Calculated properties

PBEsol+D3(BJ) predicts that KMg4SbBi2 in P4/mmm (+1.6% uniaxial strain along [001]) (remark: without LO-TO splitting) has a highest phonon wavenumber at q = 0 (without LO–TO splitting) of 275 1/cm.